First-principles data

[HSE06@PBE] K4Cl3Br (space group Pmmm), +1.2% biaxial strain in the (010) plane: calculated Eg = 6.00 eV
[DFT-HSE06] Al4B3P7 (space group Cm): calculated Eg = 1.56 eV